First-principles data

[r²SCAN] LaFe4Al8 (I4/mmm), spins ferromagnetic: volume = 15.2 Å³ per atom
[PET-OMAD-S (machine-learned potential)] Ca2Ag5Al2 (P4/mmm): volume = 20.2 Å³ per atom
[PBEsol+SOC] Cu8SnGe (P422), uniaxially strained by -0.5% along [110]: volume = 13.8 Å³ per atom
[HSE06] ScPtCu2 (P4/mmm): volume = 15.0 Å³ per atom